{"compound": "tetragonal As1 P1 Zn3", "space_group": "I41/acd, No. 142", "system": "temperature: 300", "method": "Boltzmann equation in r²SCAN+rVV10", "mean relative phonon linewidth at 300 K (dispersion-corrected r2SCAN) [%]": 19.9}
{"compound": "Rb2HgZn2GeTe6", "space_group": "C2/c", "method": "Boltzmann equation in r²SCAN+rVV10", "mean relative phonon linewidth at 300 K (dispersion-corrected r2SCAN) [%]": 17.7}
{"compound": "orthorhombic thallium zinc telluride Tl2Zn3Te4", "space_group": "Ibam, No. 72", "system": "temperature: 300", "method": "Boltzmann equation in r²SCAN+rVV10", "mean relative phonon linewidth at 300 K (dispersion-corrected r2SCAN) [%]": 15.7}
{"compound": "orthorhombic Cd1 Ge1 Rb2 S4", "space_group": "Pca21, No. 29", "system": "temperature: 300", "method": "Boltzmann equation in r²SCAN+rVV10", "mean relative phonon linewidth at 300 K (dispersion-corrected r2SCAN) [%]": 7.8, "coherence fraction κC/(κP + κC) at 300 K in vdW-corrected r2SCAN [%]": 64}
{"compound": "BS", "space_group": "C2/m", "system": "temperature: 300", "method": "Boltzmann equation in r²SCAN+rVV10", "mean relative phonon linewidth at 300 K (dispersion-corrected r2SCAN) [%]": 0.3, "r2SCAN BTE coherent share of κ_lat at 300 K [%]": 0.11}
{"compound": "orthorhombic strontium cadmium bismuth telluride Sr9Cd4Bi8Te", "space_group": "Pbam, No. 55", "system": "temperature: 300", "method": "Boltzmann equation in r²SCAN+rVV10", "mean relative phonon linewidth at 300 K (dispersion-corrected r2SCAN) [%]": 3.6, "coherence fraction κC/(κP + κC) at 300 K in vdW-corrected r2SCAN [%]": 34}